Simulation summary

When substitutional Be (BeSi) in silicon (charge -1, spin 1/2, about Cs symmetry) is calculated with PBEsol on HSE06 geometries (remark: probably depends on the cell's size), the net spin magnetization summed over all Be sites is 0.07 electrons and the net spin magnetization summed over all Si sites is 0.93 electrons.
When a Be substitutional on Hf (BeHf) in baddeleyite-type hafnium oxide (charge -1, spin 1/2, about C1 symmetry) is calculated with PBEsol on HSE06 geometries (remark: this charge is never the stable one), the net spin magnetization summed over all Be sites is 0.00 electrons, the net spin magnetization summed over all Hf sites is -0.02 electrons and the net spin magnetization summed over all O sites is 1.02 electrons.
When the Be–Mg complex (BeSi–MgSi) in 4H-silicon carbide (P6<sub>3</sub>mc, hexagonal) (4H polytype, charge 0, spin 1, on the hexagonal site of Si and the hexagonal site of Si, about C1 symmetry) is calculated with DD-PBE0 on HSE06 geometries (remark: may be spin-contaminated), the net spin magnetization summed over all Be sites is -0.01 electrons, the net spin magnetization summed over all C sites is 1.83 electrons, the net spin magnetization summed over all Mg sites is 0.12 electrons and the net spin magnetization summed over all Si sites is 0.07 electrons.
When Be on Ga's site next to Si on Ga's site in β-Ga2O3 (C2/m) (charge +1, spin 1/2, on the Ga site with 4 O at a mean 1.84 Å and the Ga site with 4 O at a mean 1.84 Å, about Cs symmetry) is calculated with PBEsol on HSE06 geometries, the net spin magnetization summed over all Be sites is -0.01 electrons, the net spin magnetization summed over all Ga sites is -0.01 electrons, the net spin magnetization summed over all O sites is 1.02 electrons and the net spin magnetization summed over all Si sites is 0.00 electrons.
When the Be–vacancy complex (BeGa–VN) in gallium nitride (charge +1, spin 1/2, about C3v symmetry) is calculated with DD-PBE0 on HSE06 geometries (remark: this charge is never the stable one), the net spin magnetization summed over all Be sites is 0.03 electrons, the net spin magnetization summed over all Ga sites is 0.63 electrons and the net spin magnetization summed over all N sites is 0.34 electrons.